Calculated properties

| compound | symmetry | system | method | remark | result |
|---|---|---|---|---|---|
| rhombohedral ordered CdTe0.8S0.2 | #160 | - | r2SCAN+rVV10 | - | Cd RMS displacement per axis at 0 K 0.049 Å; Te RMS displacement per axis at 0 K 0.044 Å; S RMS displacement per axis at 0 K 0.056 Å |
| rhombohedral Bi2Ge3Te6 | #166 | positive charge carriers (holes) | HSE06 + SOC | - | Seebeck coefficient (1e+18 cm⁻³ doping, 600 K) 184 μV K⁻¹; Seebeck coefficient (1e+21 cm⁻³ doping, 600 K) 79 μV K⁻¹ |
| trigonal AlSnSbO6 | #163 | vacancy on the Sb sublattice | HSE06 hybrid DFT | - | (2+/+) CTL above the VBM 1.15 eV |
| trigonal CaAlTeO6 | #163 | - | HSE06 hybrid DFT | - | calculated E_gap 0.17 eV |
| Pnnm PtGe2(101) on a P2_1/c La2SiO5(010) substrate | - | - | r2SCAN+rVV10 | this method failed a lab check: work of separation | W_sep 0.78 J m⁻² |
| sodalite-type Cd4Al6O12S | - | calculated at 600 K | r2SCAN meta-GGA | - | percent 4-phonon contribution to τ⁻¹ of heat-carrying phonons 14; coherence contribution to lattice thermal conductivity in percent 11 |
| tetragonal TiAuZn6 | #123 | Mössbauer hyperfine parameters of 197Au | r2SCAN meta-GGA | - | Au Mössbauer ΔE_Q -0.51 mm/s; electric field gradient V_zz at Au -4.82 ×10²¹ V/m²; Au quadrupolar asymmetry parameter η_Q 0.00 |
| tetragonal Sc2ZrTiO | #123 | - | r2SCAN + SOC | - | m_L(Zr) with spins along the c direction -0.012 Bohr magnetons; m_L(Ti) with spins along the c direction -0.020 Bohr magnetons; m_orb(Ti) for M ∥ a -0.015 Bohr magnetons |
| Pm-3m Sr3BiN(100) on a Pbca HfO2(010) substrate | - | - | r2SCAN+rVV10 | - | interface dipole potential step ΔV -3.15 eV |
| monoclinic KAu(IO3)4 | #5 | K antisite on the Au site | r2SCAN with HSE06 band edges | - | (0/2-) CTL above the VBM 1.85 eV; (0/2-) CTL below the CBM 1.89 eV |
| orthorhombic Ca4AuGe3 | #25 | Mössbauer hyperfine parameters of 197Au | r2SCAN meta-GGA | - | Au Mössbauer ΔE_Q 3.66 mm/s; electric field gradient V_zz at Au 31.2 ×10²¹ V/m²; Au quadrupolar asymmetry parameter η_Q 0.81 |
| CoP2O7 | P21 | - | r2SCAN+U | - | B_0 82 GPa |
| monoclinic Na2HgSnTe4 | #5 | - | r2SCAN+rVV10 | - | electric field gradient V_zz at Hg 8.99 ×10²¹ V/m²; Hg quadrupolar asymmetry parameter η_Q 0.07; absolute value of the nuclear quadrupole coupling constant of mercury 84.1 MHz; highest-frequency Hg NQR line 42.1 MHz |
| orthorhombic C19H20O | #36 | Cl atom occupying an O lattice site | r2SCAN+rVV10 with HSE06 band edges | - | (0/-) CTL below the CBM 0.23 eV |
| CrRh9Ir2 | P4/mmm | 193Ir Mössbauer spectrum | r2SCAN meta-GGA | - | Ir Mössbauer ΔE_Q 0.07 mm/s |
| tetragonal HfPd5Al4 | #123 | - | r2SCAN meta-GGA | - | electric field gradient V_zz at Hf -8.36 ×10²¹ V/m²; absolute value of the nuclear quadrupole coupling constant of hafnium 681 MHz; highest-frequency Hf NQR line 146 MHz |